First-principles data

Task: estimate the DFT (r2SCAN) result for the (0001) surface of C40 TaSi2 (P6222) (remark: on (0001), nearest to Si and Ta).
Answer: energy of dissociatively adsorbed H2 with adjacent fragments, using the r²SCAN functional -0.66 eV